Simulation summary

Q: What does HSE06 give for trigonal SnCSi (P-3m1) (remark: without LO-TO splitting)?
A: The highest optical phonon frequency at Γ is 779 cm^-1.

Task: estimate the PBEsol result for orthorhombic Pt4CrV (Pmmm) (uniaxial strain ∥ [010]: +3%) (remark: without LO-TO splitting).
Answer: highest optical phonon frequency at Γ 237 cm^-1

Task: estimate the PET-OMat-S (machine-learned potential) result for orthorhombic Ni2RhLa2 (Immm) (remark: without LO-TO splitting).
Answer: highest optical phonon frequency at Γ 206 cm^-1

Q: What does PET-OMat-S (machine-learned potential) give for tetragonal Al2Co2LaB (P4/mmm) (remark: without LO-TO splitting)?
A: The highest optical phonon frequency at Γ is 526 cm^-1.

Task: estimate the PBEsol result for tetragonal Ga3Y6Zn2Si (I4mm) (constrained to the Mg2Y6Ga3Si lattice) (remark: without LO-TO splitting).
Answer: highest optical phonon frequency at Γ 224 cm^-1

Q: What does r2SCAN give for Li2HgSiS3Te (Cm) (remark: without LO-TO splitting)?
A: The highest optical phonon frequency at Γ is 515 cm^-1.

Task: estimate the MEAM (force field) result for A15 Fe ((001) in-plane biaxial strain of -1.2%) (remark: without LO-TO splitting).
Answer: highest optical phonon frequency at Γ 400 cm^-1

Task: estimate the HSE06 result for RuAuZn2 (P4/mmm) (remark: without LO-TO splitting).
Answer: highest optical phonon frequency at Γ 225 cm^-1

Q: What does PBEsol give for monoclinic PtSnTe4 (P2/m) (remark: without LO-TO splitting)?
A: The highest optical phonon frequency at Γ is 172 cm^-1.

Task: estimate the PET-OMAD-S (machine-learned potential) result for rhombohedral AlB4P3As2 (R3m) (remark: without LO-TO splitting).
Answer: highest optical phonon frequency at Γ 752 cm^-1

Task: estimate the HSE06 result for monoclinic ordered Ga0.25Al0.75P0.75Sb0.25 (Cm) (remark: without LO-TO splitting).
Answer: highest optical phonon frequency at Γ 428 cm^-1

Q: What does r2SCAN give for BaLaIr2Ge6 (Amm2) (remark: without LO-TO splitting)?
A: The highest optical phonon frequency at Γ is 253 cm^-1.

Task: estimate the PBEsol result for orthorhombic ordered Hf0.25Zr0.25Ti0.5N (Pmm2) (remark: without LO-TO splitting).
Answer: highest optical phonon frequency at Γ 684 cm^-1

Task: estimate the PET-MAD-S 1.6 (machine-learned potential) result for monoclinic NbYS4 (P2/c) (constrained to the LaNbS4 lattice) (remark: without LO-TO splitting).
Answer: highest optical phonon frequency at Γ 412 cm^-1

Q: What does EAM (force field) give for cubic AuMoZr2 (Fm-3m) (remark: without LO-TO splitting)?
A: The highest optical phonon frequency at Γ is 183 cm^-1.

Task: estimate the r2SCAN result for rhombohedral ordered Mg0.5Hg0.5O (R-3m) (uniaxial strain ∥ [1-100]: -1%) (remark: without LO-TO splitting).
Answer: highest optical phonon frequency at Γ 681 cm^-1

Q: What does PBEsol give for orthorhombic PdRb2F3Br (Amm2) (remark: without LO-TO splitting)?
A: The highest optical phonon frequency at Γ is 509 cm^-1.

Q: What does MACE-MPA-0 (machine-learned potential) give for orthorhombic Ti3O (Cmcm) (remark: without LO-TO splitting)?
A: The highest optical phonon frequency at Γ is 403 cm^-1.

Task: estimate the r2SCAN result for trigonal Zn5CaO6 (P31m) (remark: without LO-TO splitting).
Answer: highest optical phonon frequency at Γ 590 cm^-1

Task: estimate the PBEsol result for B2Al4P5As (P3m1) (remark: without LO-TO splitting).
Answer: highest optical phonon frequency at Γ 706 cm^-1

Task: estimate the HSE06 result for tetragonal Sc3Cu3SiSe8 (P-4) (-3.6% biaxial (001) strain at constant perpendicular cell length) (remark: without LO-TO splitting).
Answer: highest optical phonon frequency at Γ 439 cm^-1

Task: estimate the Stillinger-Weber (force field) result for rhombohedral ordered CdS0.4Se0.6 (R3m) (+1% biaxial (0001) strain at constant perpendicular cell length) (remark: without LO-TO splitting).
Answer: highest optical phonon frequency at Γ 360 cm^-1

Task: estimate the PET-OMat-S (machine-learned potential) result for rock-salt AlP (Fm-3m) (remark: without LO-TO splitting).
Answer: highest optical phonon frequency at Γ 197 cm^-1
Experiment gives AlP (zincblende, F-43m) a zone-centre TO phonon of 54.5 meV.

Q: What does r2SCAN give for Cd2HgZnS4 (R3m) (remark: without LO-TO splitting)?
A: The highest optical phonon frequency at Γ is 323 cm^-1.

Q: What does MACE-MPA-0 (machine-learned potential) give for monoclinic SnThRbCsS4 (P2/m) (remark: without LO-TO splitting)?
A: The highest optical phonon frequency at Γ is 275 cm^-1.

Q: What does HSE06 give for rhombohedral ReCaF6 (R-3) ((11-20) in-plane biaxial strain of -2%) (remark: without LO-TO splitting)?
A: The highest optical phonon frequency at Γ is 671 cm^-1.

Q: What does LDA give for tetragonal SnCsCl3 (I4/mcm) (remark: without LO-TO splitting)?
A: The highest optical phonon frequency at Γ is 245 cm^-1.

Q: What does PBEsol give for Ti3Cu2 (I4/mmm) (remark: without LO-TO splitting)?
A: The highest optical phonon frequency at Γ is 298 cm^-1.

Q: What does PBEsol give for Ag2ZnGeTe2Se2 (P1) (remark: without LO-TO splitting)?
A: The highest optical phonon frequency at Γ is 244 cm^-1.

Q: What does PBEsol give for BaAlIn3 (I4mm) (remark: without LO-TO splitting)?
A: The highest optical phonon frequency at Γ is 285 cm^-1.

Q: What does r2SCAN give for cubic SnGaCu (F-43m) (remark: without LO-TO splitting)?
A: The highest optical phonon frequency at Γ is 170 cm^-1.

Task: estimate the B1WC result for tetragonal BiMgRb (P4/nmm) ((110) in-plane biaxial strain of -2.25%) (remark: without LO-TO splitting).
Answer: highest optical phonon frequency at Γ 253 cm^-1